Simulation summary

Calculations on HfS₂ (hafnium disulphide) [Pca2₁, orthorhombic] with r2SCAN yield a softest optical mode frequency at q = 0 (negative if unstable) of 70.78 cm-1. With r2SCAN+D3(BJ), we obtain for Ge₂STeSe₂ [Cm, monoclinic] a softest optical mode frequency at q = 0 (negative if unstable) of 51.09 cm-1. Calculations on LiY₂AuO₂Te₂ [P4̄m2, tetragonal] (ε = +2.4% along [100], all other strain components zero) with r2SCAN yield a softest optical mode frequency at q = 0 (negative if unstable) of 23.35 cm-1. Calculations on SrFeRhP2 [I-4m2] with HSE06 yield a softest optical mode frequency at q = 0 (negative if unstable) of 104.7 cm-1.